B2 TiCo, Bi substituting for Ti, 1-in-16 replacement by DFT (PBEsol) → substitution energy 1.78 eV
ordered Cd₀.₅Hg₀.₅Te (space group P3m1, No. 156), Zn substituting for Hg (site 2 of 2), 1-in-8 replacement by DFT (PBEsol) → substitution energy -0.41 eV
barium oxide Ba₄O₃ (space group P4̄3m, No. 215), Ca substituting for Ba, 1-in-16 replacement by PET-OMat-S (machine-learned potential) → substitution energy -0.29 eV
rubidium silver oxide RbAgO₂ (space group C2/c, No. 15), Se substituting for O, 1-in-16 replacement by r2SCAN+D4 (remark: doubtful: it includes the strain energy of another functional's geometry) → substitution energy 1.12 eV
intermetallic Zr₂Pd₄ZnAl (space group P3̄m1, No. 164), Co substituting for Pd (next to 4 Pd, 3 Zn and 4 Zr), 1-in-16 replacement by AM05 (remark: doubtful: it includes the strain energy of another functional's geometry) → substitution energy 0.92 eV
Y₆PAs₅ (space group C2/m, No. 12), Ba substituting for Y (site 1 of 2), 1-in-18 replacement by hybrid DFT (HSE06) → substitution energy 2.70 eV
indium monosulfide (InS) (space group Pnnm, No. 58), I substituting for S, 1-in-16 replacement by MS1 (remark: doubtful: it includes the strain energy of another functional's geometry) → substitution energy 1.50 eV
AlB2-type ZrB2 (space group P6/mmm), Nb substituting for Zr, 1 in 8 by hybrid DFT (HSE06) → substitution energy 0.89 eV
columbite-type tin dioxide, Ca substituting for Sn, 1-in-8 replacement by optPBE-vdW (remark: doubtful: it includes the strain energy of another functional's geometry) → substitution energy 0.96 eV
intermetallic YPd₄Au₃ (space group Pmma, No. 51), Ag substituting for Pd (site 1 of 2), 1-in-16 replacement by DFT (r2SCAN) → substitution energy 0.43 eV
InAl₂BP₄ (space group Pm, No. 6), Sn substituting for P (site 4 of 4), 1-in-16 replacement by DFT-LDA (remark: doubtful: it includes the strain energy of another functional's geometry) → substitution energy 0.73 eV
Fe2AlB2 (space group Cmmm), Ni substituting for Fe, 1 in 10 by DFT (PBEsol) → substitution energy 0.44 eV
C14 TiCr₂, Si substituting for Cr (6-fold site), 1-in-24 replacement by r2SCAN+rVV10 → substitution energy -1.93 eV
TiZrCN (space group R3m, No. 160), F substituting for N, 1-in-7 replacement by SevenNet-0 (machine-learned potential) → substitution energy -1.25 eV
2H-ScCuO₂ (space group P6₃/mmc, No. 194), Ce substituting for Sc, 1-in-8 replacement by MACE-MPA-0 (machine-learned potential) → substitution energy 0.64 eV
barium titanate (BaTiO₃) (space group C222₁, No. 20), Lu substituting for Ba (site 1 of 2), 1-in-6 replacement by DFT (r2SCAN) → substitution energy 0.93 eV